Crystal	Case	Theory	Remark	Defect-induced Hf 4f BE shift in the initial-state approximation (one atom, 2.0 Å from the defect center) [eV]	Defect-induced Hf 4f BE shift in the initial-state approximation (one atom, 2.1 Å from the defect center) [eV]	Defect-induced Ti 2p BE shift in the initial-state approximation (one atom, 2.4 Å from the defect center) [eV]	Defect-induced O 1s BE shift in the initial-state approximation (one atom, 2.6 Å from the defect center) [eV]	Defect-induced initial-state O 1s binding-energy shift for one atom 2.8 Å from the defect center (lower-valued of 2 site types at that distance) [eV]	Defect-induced O 1s BE shift without final-state effects (one atom 2.8 Å from the defect center, higher signed value of the 2 site types there) [eV]
metal-insulator-metal stack (monoclinic HfO₂(001), Ti₃AlC(001) electrodes)	interstitial O (2.1 Å into the monoclinic HfO2(001) from the electrode's outer plane; nearest its centre are O at 0.0 Å, Hf at 2.0 Å and Hf at 2.1 Å) in a stack	PBEsol on r²SCAN geometries	atoms' shifts narrowly missed their lab check; one small model of the interface; includes a wider rearrangement of the stack; the stack's own moments are left out	-0.24	0.17	0.05	-0.08	-0.16	-0.07